Computed values

Li3PmSc2S6 (C2/m) by DFT-r2SCAN → electron DOS mass mde 1.2 m0, effective DOS Nc (T = 300 K) 3.4e+19 per cm³, gap to the next-higher conduction band 0.38 eV, valence-band hole effective mass 0.94 m0, hole density-of-states effective mass 2.8 m0, VB effective density of states at 300 K 1.2e+20 per cm³
defect chalcopyrite HgGa2Te4 by r2SCAN+rVV10 → electron DOS mass mde 0.25 m0, effective DOS Nc (T = 300 K) 3.1e+18 per cm³, gap to the next-higher conduction band 0.42 eV, valence-band hole effective mass 0.46 m0, hole density-of-states effective mass 0.96 m0, VB effective density of states at 300 K 2.3e+19 per cm³
C12H8CuN6O7 (C2/c) by r2SCAN+rVV10 → electron DOS mass mde 14 m0, effective DOS Nc (T = 300 K) 1.4e+21 per cm³, energy difference from the first conduction band to the next with the same spin 0.00 eV, energy distance to the bottom of the conduction band of opposite spin 0.61 eV, hole density-of-states effective mass 14 m0, VB effective density of states at 300 K 1.3e+21 per cm³
MgCoIO6 (P312) by DFT-r2SCAN → electron DOS mass mde 3.3 m0, effective DOS Nc (T = 300 K) 1.5e+20 per cm³, gap to the next-higher conduction band 0.32 eV, valence-band hole effective mass 4.4 m0, hole density-of-states effective mass 7.7 m0, VB effective density of states at 300 K 5.3e+20 per cm³
CaGeN2 (Pna21) by DFT-r2SCAN → electron DOS mass mde 0.33 m0, effective DOS Nc (T = 300 K) 4.8e+18 per cm³, gap to the next-higher conduction band 0.90 eV, valence-band hole effective mass 3.5 m0, hole density-of-states effective mass 9.5 m0, VB effective density of states at 300 K 7.3e+20 per cm³
CrSiTe3 (R-3) by r2SCAN+rVV10 → electron DOS mass mde 1.1 m0, effective DOS Nc (T = 300 K) 2.7e+19 per cm³, energy difference from the first conduction band to the next with the same spin 0.44 eV, energy distance to the bottom of the conduction band of opposite spin 0.35 eV, valence-band hole effective mass 0.60 m0, hole density-of-states effective mass 1.6 m0
C11H12ClNO4 (P-1) by r2SCAN+rVV10 → electron DOS mass mde 9.5 m0, effective DOS Nc (T = 300 K) 7.3e+20 per cm³, gap to the next-higher conduction band 0.05 eV, valence-band hole effective mass 18 m0, hole density-of-states effective mass 10 m0, VB effective density of states at 300 K 8.4e+20 per cm³
alpha-BiB3O6 by DFT-r2SCAN → electron DOS mass mde 0.88 m0, effective DOS Nc (T = 300 K) 2.1e+19 per cm³, gap to the next-higher conduction band 1.67 eV, valence-band hole effective mass 2.4 m0, hole density-of-states effective mass 3.9 m0, VB effective density of states at 300 K 1.9e+20 per cm³
CaMg3SiN4 (I41/a) by DFT-r2SCAN → electron DOS mass mde 0.36 m0, effective DOS Nc (T = 300 K) 5.5e+18 per cm³, gap to the next-higher conduction band 0.54 eV, valence-band hole effective mass 3.8 m0, hole density-of-states effective mass 7.9 m0, VB effective density of states at 300 K 5.6e+20 per cm³
Rb2Pb2S3 (C2/c) by r2SCAN+rVV10 → electron DOS mass mde 0.80 m0, effective DOS Nc (T = 300 K) 1.8e+19 per cm³, gap to the next-higher conduction band 0.32 eV, valence-band hole effective mass 1.4 m0, hole density-of-states effective mass 1.3 m0, VB effective density of states at 300 K 3.7e+19 per cm³
W2MoS6 (P-6m2) by r2SCAN+rVV10 → electron DOS mass mde 1.6 m0, effective DOS Nc (T = 300 K) 5.3e+19 per cm³, gap to the next-higher conduction band 0.37 eV, valence-band hole effective mass 0.77 m0, hole density-of-states effective mass 0.75 m0, VB effective density of states at 300 K 1.6e+19 per cm³
K4AgMg3F12 (Im-3m) by DFT-r2SCAN → electron DOS mass mde 7.5 m0, effective DOS Nc (T = 300 K) 5.2e+20 per cm³, energy difference from the first conduction band to the next with the same spin 4.83 eV, energy distance to the bottom of the conduction band of opposite spin 4.81 eV, valence-band hole effective mass 20 m0, hole density-of-states effective mass 11 m0